Computed values

## Zn7O6Cl2 in P-4m2
r2SCAN+rVV10 results
volume per atom: 14 Å³ per atom

## PtTl2Se in I4/mcm
r2SCAN+rVV10 results
mass density: 11.19 g cm⁻³
formation energy with respect to competing phases: 382 meV atom⁻¹
cohesive energy of the solid: 3.35 eV per atom
total DOS at the Fermi energy: 0.43 per eV per atom

## Bi2S2BrCl in P3m1
r2SCAN+D4 results
total magnetic moment per atom: 0.0 μB/atom

## AcLaO3 in P3m1
r2SCAN, harmonic results
lowest zone-centre optical mode frequency calculated with r2SCAN (negative if imaginary): 90 cm^-1
highest Γ-point phonon frequency without LO-TO splitting (r2SCAN): 443 cm^-1
lowest phonon frequency at cell-doubling wave vectors from r2SCAN (negative values denote imaginary modes): 52 cm^-1
largest-magnitude imaginary frequency in the r2SCAN phonon spectrum (shown as negative, 0 if none): 0 cm^-1
ω_max (r2SCAN): 536 cm^-1
r²SCAN mean phonon frequency: 241 cm^-1

## In3Mg6ScB8 in P-6m2
linear response in r2SCAN results
λ: 0.50

## wolframite TaInO4
r2SCAN meta-GGA results
proportion of κ_L due to wave-like phonon tunnelling at 300 K (Boltzmann equation, r2SCAN): 3 %
max/min LTC anisotropy at 300 K (DFT-r2SCAN + BTE): 1.69
lowest directional κ_L at 300 K (r2SCAN, phonon BTE): 9.51 W/m-K
r2SCAN Boltzmann-equation mean phonon linewidth relative to frequency at 300 K: 1.4 %
lattice thermal conductivity along the most conductive direction at 300 K (BTE, r2SCAN): 16.02 W/m-K
phonon mean free path at 50% cumulative lattice thermal conductivity at 300 K (BTE, r2SCAN): 48.9 nm

## Tl2SrO2 in R-3m
optB86b-vdW results
calculated direct gap E_g^dir: 1.64 eV

## BaZnSb in P3m1
r2SCAN+rVV10 results
ΔH_f: -0.8 eV per atom